When the (112̄0) surface of Rh₂CoAl (space group P3m1) (6.7 Å slab) is calculated with r2SCAN, the density of electronic states g(E) within roughly 0.2 eV on either side of the Fermi level is 0.837 states/eV per atom, the spin polarisation in the vicinity of the Fermi level is -3.47 % and the max. atomic spin moment m_s is 2.024 Bohr magnetons.
When the (111) surface of NbRh₃ (space group Pm3̄m) (8.9 Å slab) is calculated with mBEEF, the density of electronic states g(E) within roughly 0.2 eV on either side of the Fermi level is 0.930 states/eV per atom.
When the (100) surface of MoCo₃Ni₄ (space group I4/mmm) (3.5 Å slab) is calculated with HSE06, the density of electronic states g(E) within roughly 0.2 eV on either side of the Fermi level is 0.209 states/eV per atom, the spin polarisation in the vicinity of the Fermi level is 49.57 % and the max. atomic spin moment m_s is 2.330 Bohr magnetons.
We ran BEEF-vdW on the (101̄0) surface of AuCu₂InSn₄ (space group P3̄m1) (11.3 Å slab) and found that its density of electronic states g(E) within roughly 0.2 eV on either side of the Fermi level is 0.376 states/eV per atom.
We ran optB88-vdW on the (100) surface of Ag₇Al₃ (space group P1̄) (7.8 Å slab) (remark: doubtful) and found that its density of electronic states g(E) within roughly 0.2 eV on either side of the Fermi level is 0.271 states/eV per atom.
We ran LDA on the (11-20) surface of BaRh2Zn (space group R-3m) (8.8 Å film) and found that its density of electronic states g(E) within roughly 0.2 eV on either side of the Fermi level is 1.077 states/eV per atom.
We ran PBEsol+SOC on GdCo2B2 (space group I4/mmm) and found that its density of electronic states g(E) within roughly 0.2 eV on either side of the Fermi level is 0.359 states/eV per atom, its max. atomic spin moment m_s is 6.763 Bohr magnetons and its largest orbital moment magnitude on any atom is 0.030 Bohr magnetons.
We ran HSE06 on MgZnGa (space group C2/m) and found that its density of electronic states g(E) within roughly 0.2 eV on either side of the Fermi level is 0.250 states/eV per atom.
We ran r²SCAN+D3(BJ)-ATM+SOC on the (11-20) surface of V2Ru (space group P-3m1) (8.4 Å film) and found that its density of electronic states g(E) within roughly 0.2 eV on either side of the Fermi level is 0.927 states/eV per atom.
When the (110) surface of AuSn₄Sb (space group C2/c) (11.4 Å slab) is calculated with MS-PBEl, the density of electronic states g(E) within roughly 0.2 eV on either side of the Fermi level is 0.452 states/eV per atom.
We ran LDA on SrAu2Cu (space group R-3m) and found that its density of electronic states g(E) within roughly 0.2 eV on either side of the Fermi level is 0.276 states/eV per atom and its average Fermi velocity is 7.864 10⁵ m/s.
We ran r2SCAN on the (100) surface of SrMg₄ (space group I4/m) (10.8 Å slab) (remark: doubtful: the cells may differ in a second way, such as a distortion that only some of them made, so their differences needn't come from the stated change) and found that its density of electronic states g(E) within roughly 0.2 eV on either side of the Fermi level is 0.590 states/eV per atom.
We ran MGGAC on the (112̄0) surface of Zr₂Ti₂CN₃ (space group R3m) (7.8 Å slab) and found that its density of electronic states g(E) within roughly 0.2 eV on either side of the Fermi level is 0.394 states/eV per atom.
When a slab cut parallel to the (001) plane of BaNiGe (film thickness ~8 Å, plane indexed on the ordered lattice, Si replacing the outermost Ge atoms) is calculated with r2SCAN, the density of electronic states g(E) within roughly 0.2 eV on either side of the Fermi level is 0.737 states/eV per atom.
We ran HSE06 on the (110) surface of HfPd₂Ag (space group P4/mmm) (7.2 Å slab) (remark: doubtful) and found that its density of electronic states g(E) within roughly 0.2 eV on either side of the Fermi level is 0.360 states/eV per atom.
When RuCoCu₂Al₆ (space group P3m1) is calculated with SCAN+rVV10, the density of electronic states g(E) within roughly 0.2 eV on either side of the Fermi level is 0.338 states/eV per atom.
We ran optB88-vdW on the (110) surface of Y3PdZn2 (space group P4/mmm) (5.0 Å film) and found that its density of electronic states g(E) within roughly 0.2 eV on either side of the Fermi level is 1.220 states/eV per atom.
We ran HISS on the (010) surface of ScZr₄In (space group Cmmm) (14.1 Å slab) and found that its density of electronic states g(E) within roughly 0.2 eV on either side of the Fermi level is 1.282 states/eV per atom.
We ran PBEsol on the (100) surface of YScSi (space group I4/mmm) (6.3 Å slab) and found that its density of electronic states g(E) within roughly 0.2 eV on either side of the Fermi level is 1.446 states/eV per atom.
When the (010) surface of Ti₂Cu₃Al (space group Cmmm) (12.7 Å slab) is calculated with TASK, the density of electronic states g(E) within roughly 0.2 eV on either side of the Fermi level is 0.624 states/eV per atom, the spin polarisation in the vicinity of the Fermi level is 8.36 % and the max. atomic spin moment m_s is 0.836 Bohr magnetons.
When the (001) surface of orthorhombic NiGe (space group Pnma) (8.6 Å film) is calculated with PBEsol, the density of electronic states g(E) within roughly 0.2 eV on either side of the Fermi level is 0.492 states/eV per atom.
We ran r²SCAN+SOC on Hf₃MoRu₂ (space group P4/mmm) and found that its density of electronic states g(E) within roughly 0.2 eV on either side of the Fermi level is 0.640 states/eV per atom.
When a slab cut parallel to the (101) plane of LaPd₄In₂ (film thickness ~9 Å, plane indexed on the ordered lattice, Sn replacing the outermost In atoms) is calculated with PBEsol, the density of electronic states g(E) within roughly 0.2 eV on either side of the Fermi level is 0.458 states/eV per atom.
When the (001) surface of AgCu₂Al (space group Pmmn) (14.0 Å slab) is calculated with PBEsol, the density of electronic states g(E) within roughly 0.2 eV on either side of the Fermi level is 0.287 states/eV per atom.
When the (100) surface of NbRuAu (space group Cmcm) (9.2 Å slab) is calculated with MS-B86bl, the density of electronic states g(E) within roughly 0.2 eV on either side of the Fermi level is 0.791 states/eV per atom.
We ran HSE06 on the (0001) surface of Mg₃Zr₄ (space group P6₃/m) (5.0 Å slab) and found that its density of electronic states g(E) within roughly 0.2 eV on either side of the Fermi level is 0.930 states/eV per atom.
We ran HSE06 on a slab cut parallel to the (110) plane of Ta₃In (~7 Å thick, outermost In replaced by Mg) and found that its density of electronic states g(E) within roughly 0.2 eV on either side of the Fermi level is 0.738 states/eV per atom.
When a slab cut parallel to the (101̄0) plane of CrRh₂ (~12 Å thick, outermost Rh replaced by Pt) is calculated with r2SCAN, the density of electronic states g(E) within roughly 0.2 eV on either side of the Fermi level is 0.997 states/eV per atom, the spin polarisation in the vicinity of the Fermi level is 47.23 % and the max. atomic spin moment m_s is 3.396 Bohr magnetons.
When Ta₃Mo (space group Pmma) is calculated with HSE06, the density of electronic states g(E) within roughly 0.2 eV on either side of the Fermi level is 0.725 states/eV per atom.
When the (112̄0) surface of ZrNi₂Sn (space group P6₃/mmc) (10.6 Å slab) is calculated with PBEsol, the density of electronic states g(E) within roughly 0.2 eV on either side of the Fermi level is 0.744 states/eV per atom.
When the (100) surface of Au₂Ag₃Zn₆ (space group C2/m) (6.2 Å slab) is calculated with r2SCAN (remark: doubtful), the density of electronic states g(E) within roughly 0.2 eV on either side of the Fermi level is 0.252 states/eV per atom.
We ran optB88-vdW on the (10-10) surface of BaPdIn (space group P-62m) (20.1 Å film) and found that its density of electronic states g(E) within roughly 0.2 eV on either side of the Fermi level is 0.536 states/eV per atom.